DFT results

r2SCAN + SOC run on monoclinic Sr5Si2N6 (C2/c, No. 15), hole-type charge carriers finished: thermoelectric power at 600 K and a carrier density of 1e+21 cm⁻³ = 107 uV/K
r2SCAN with HSE06 band edges run on TiGe2O6 (C2/c), Nb on Ti's site, in the growth that favours it most (remark: further charges may be stable) finished: E_form (EF at midgap) = -0.90 eV
r2SCAN with HSE06 band edges run on trigonal Zn7MgO8 (P3m1, No. 156), Zn self-interstitial, in the growth regime where the defect forms most readily (remark: further charges may be stable) finished: defect formation energy at the valence band maximum (q = +2) = -2.08 eV, defect formation energy at the valence band maximum (q = +1) = 0.56 eV
r2SCAN run on hexagonal AlMn3Zr2 (P63/mmc, No. 194) finished: E_above_hull = 17 meV atom⁻¹